Crystal & Symmetry & Case & Functional & Smallest-magnitude principal component of the carbon-13 HFC tensor [MHz] & Intermediate-magnitude principal value of the ¹³C hyperfine tensor [MHz] & A(¹³C) principal value (largest in magnitude) [MHz] & Core polarisation term of the ¹³C isotropic HFCC [MHz] \\
\hline
3C-SiC & F-43m, #216 & N_i, 3C polytype, charge +2, spin 1/2, about C2v symmetry, nucleus: C with 1 N at 1.26 Å and 2 Si at 1.89 Å, 1.26 Å from the atom with the most spin & DFT-HSE06 & 13.3 & -45.3 & -52.6 & -20.1 \\